LDA gives Sc3CoBC3 (Cm) a density of states within about 0.2 eV of the Fermi level of 0.459 states/eV per atom.
MS2 gives rock-salt CoO (Fm-3m) (remark: not the ground state) a density of states within about 0.2 eV of the Fermi level of 2.207 states/eV per atom, a mean Fermi velocity of 1.189 10⁵ m/s, a spin polarisation near the Fermi level of -71.76 % and a largest spin moment on one atom of 2.398 μB. In experiments on it, the ordered moment is 3.8 μB (rock salt, for Co).